Simulation summary

Compound, Space group, System, Functional, Result
Cs2TeCl4Br2(100) surface, I4/mmm, 3.8 Å film, r2SCAN+D4, ionisation energy 6.5 eV
Bi2InSb3Te9, P3m1, "Sn substituting for Bi (site 1 of 2), 1 in 6", r2SCAN+rVV10, substitution energy E_sub 0.3 eV
FeZr2Hf4As2, Amm2, -, r²SCAN, polycrystalline transverse sound velocity 2.671 km/s; Debye temperature Θ_D from the average sound velocity 332.3 K
Ru3Sc3Ge2Si, P-62m, "neutral antisite Si on the Ru sublattice, 27-atom cell", r²SCAN, average outward breathing displacement of the defect's nearest neighbours 0.006 Å; greatest distance moved by any host atom 0.188 Å
Sn2Ir, Fm-3m, "Pt-on-Sn substitution, 1 in 16", HSEsol, average DOS within approximately ±0.4 eV of the Fermi level 0.378 states/eV per atom
PdTa, P4/nmm, "Li-on-Pd substitution, 1 in 16", PBEsol, substitution energy E_sub 1.4 eV
AlBa2SiP(010) surface, P2_1/m, 4.3 Å film, PBEsol, γ_surf 0.4 J/m²
ZnCu6Pt, P4/mmm, "neutral Cu vacancy defect (site 1 of 2), 32-atom cell, from the pure elements", r2SCAN+SOC, ΔE_f 1.1 eV